DFT results

DFT (r2SCAN) run on Ca4YPd5 [P4/mmm] finished: dNN(Y–Pd) = 2.96 Å, dNN(Ca–Pd) = 3.03 Å
DFT (r2SCAN) run on Y2Ni16Zn [No. 160] finished: average Bader volume of Y = 13.9 Å³, average Bader volume of Ni = 12.2 Å³, average Bader volume of Zn = 11.3 Å³
DFT (r2SCAN) run on Rb2TcClF5 [No. 107] finished: mean Bader charge on rubidium atoms = 0.92 e, mean Bader charge on technetium atoms = 2.27 e, mean Bader charge on chlorine atoms = -0.59 e, mean Bader charge on fluorine atoms = -0.70 e
DFT (r2SCAN) run on Y7In [No. 225] finished: principal component of the electric field gradient at the indium site = 0.00 ×10²¹ V/m²